Computed values

We ran LDA on Ca2SnGeS4 (P2/m) and found that its transverse sound velocity vt of the polycrystalline aggregate is 3.284 km/s and its θD from the mean sound velocity is 388.4 K. We ran BEEF-vdW on Ag2ZnIn (Cmmm) and found that its transverse sound velocity vt of the polycrystalline aggregate is 1.106 km/s and its θD from the mean sound velocity is 138.7 K. When GdNiO3 (R-3c) is calculated with GGA-PBEsol, the transverse sound velocity vt of the polycrystalline aggregate is 2.885 km/s and the θD from the mean sound velocity is 442.7 K. When MgCdZn2TeS3 (Cm) is calculated with SevenNet-0+D3(BJ) (machine-learned potential), the transverse sound velocity vt of the polycrystalline aggregate is 1.896 km/s and the θD from the mean sound velocity is 222.2 K. When Mn3PdPt2Ni6 (C2/m) is calculated with SevenNet-0 (machine-learned potential), the transverse sound velocity vt of the polycrystalline aggregate is 2.212 km/s and the θD from the mean sound velocity is 317.7 K. When Ba3Sr3B2P2O6 (P-6m2) is calculated with GGA-PBEsol, the transverse sound velocity vt of the polycrystalline aggregate is 2.740 km/s and the θD from the mean sound velocity is 332.6 K. When AlInSi2O7 (C2) is calculated with SevenNet-l3i5 (machine-learned potential), the transverse sound velocity vt of the polycrystalline aggregate is 3.867 km/s and the θD from the mean sound velocity is 580.3 K. When Cs4Sr4P2BiAs (I4mm) is calculated with GGA-PBEsol, the transverse sound velocity vt of the polycrystalline aggregate is 1.365 km/s and the θD from the mean sound velocity is 132.1 K. When GaAl4N5 (R3m) is calculated with GGA-PBEsol, the transverse sound velocity vt of the polycrystalline aggregate is 5.489 km/s and the θD from the mean sound velocity is 825.0 K. When Cu2AgVTe4 (P-42m) is calculated with LDA, the transverse sound velocity vt of the polycrystalline aggregate is 1.643 km/s and the θD from the mean sound velocity is 186.2 K. When Mg4SO3 (Amm2) is calculated with MACE-MPA-0 (machine-learned potential), the transverse sound velocity vt of the polycrystalline aggregate is 3.177 km/s and the θD from the mean sound velocity is 430.3 K. When V4CrMo5 (Amm2) is calculated with MACE-MPA-0 (machine-learned potential), the transverse sound velocity vt of the polycrystalline aggregate is 3.176 km/s and the θD from the mean sound velocity is 437.3 K. When Ta3Nb5Pt2 (Amm2) is calculated with MACE-MPA-0 (machine-learned potential), the transverse sound velocity vt of the polycrystalline aggregate is 2.024 km/s and the θD from the mean sound velocity is 261.1 K. We ran PET-OMAD-S (machine-learned potential) on Ni3PtSi8 (Pm-3m) and found that its transverse sound velocity vt of the polycrystalline aggregate is 2.463 km/s and its θD from the mean sound velocity is 345.4 K. When Li2ZnBr2Cl2 (Cmm2) is calculated with PET-OMAD-S+D3(BJ) (machine-learned potential), the transverse sound velocity vt of the polycrystalline aggregate is 1.580 km/s and the θD from the mean sound velocity is 185.8 K. We ran PET-OMat-S (machine-learned potential) on Pd2AlGaTe8 (P-1) and found that its transverse sound velocity vt of the polycrystalline aggregate is 1.696 km/s and its θD from the mean sound velocity is 190.6 K. When Co4Si (I4/m) is calculated with GGA-PBEsol, the transverse sound velocity vt of the polycrystalline aggregate is 3.123 km/s and the θD from the mean sound velocity is 480.1 K. We ran r²SCAN on EuZn2GaSi (I4mm) and found that its transverse sound velocity vt of the polycrystalline aggregate is 2.834 km/s and its θD from the mean sound velocity is 351.9 K. When Ba3Sr2CaF6 (C2/m) is calculated with GGA-PBEsol, the transverse sound velocity vt of the polycrystalline aggregate is 2.084 km/s and the θD from the mean sound velocity is 231.9 K. When ScPS2 (Cm) is calculated with GGA-PBEsol, the transverse sound velocity vt of the polycrystalline aggregate is 2.434 km/s and the θD from the mean sound velocity is 285.9 K. When Ba4AsSe2Cl (P2/m) is calculated with GGA-PBEsol, the transverse sound velocity vt of the polycrystalline aggregate is 2.051 km/s and the θD from the mean sound velocity is 207.6 K. We ran GGA-PBEsol on In3Ga2P5 (R3m) and found that its transverse sound velocity vt of the polycrystalline aggregate is 2.877 km/s and its θD from the mean sound velocity is 334.2 K. When Sn2HfSiO8 (Imm2) is calculated with GGA-PBEsol, the transverse sound velocity vt of the polycrystalline aggregate is 3.667 km/s and the θD from the mean sound velocity is 546.6 K. When SnSi9 (Imm2) is calculated with PET-OMAD-S (machine-learned potential), the transverse sound velocity vt of the polycrystalline aggregate is 3.846 km/s and the θD from the mean sound velocity is 460.5 K. When SrCo3AlGa (P6_3/mmc) is calculated with SevenNet-0 (machine-learned potential), the transverse sound velocity vt of the polycrystalline aggregate is 2.932 km/s and the θD from the mean sound velocity is 386.5 K. When ScAlF6 (R-3) is calculated with PET-MAD-S 1.6 (machine-learned potential), the transverse sound velocity vt of the polycrystalline aggregate is 3.569 km/s and the θD from the mean sound velocity is 487.8 K. When Li2InCl3 (Immm) is calculated with GGA-PBEsol, the transverse sound velocity vt of the polycrystalline aggregate is 2.026 km/s and the θD from the mean sound velocity is 242.6 K. We ran HISS on Pd9In2Sn (P-3m1) and found that its transverse sound velocity vt of the polycrystalline aggregate is 2.090 km/s and its θD from the mean sound velocity is 278.5 K. We ran GGA-PBEsol on Al3As2Sb (Imm2) and found that its transverse sound velocity vt of the polycrystalline aggregate is 3.000 km/s and its θD from the mean sound velocity is 340.3 K. We ran PET-OMat-S (machine-learned potential) on Y5ScN4 (C2/m) and found that its transverse sound velocity vt of the polycrystalline aggregate is 3.000 km/s and its θD from the mean sound velocity is 382.3 K. When Ta3NbCo4Ge4 (P-43m) is calculated with LDA, the transverse sound velocity vt of the polycrystalline aggregate is 3.222 km/s and the θD from the mean sound velocity is 436.9 K. When Sn2TaSb3O12 (P1) is calculated with MACE-MPA-0 (machine-learned potential), the transverse sound velocity vt of the polycrystalline aggregate is 2.936 km/s and the θD from the mean sound velocity is 406.2 K.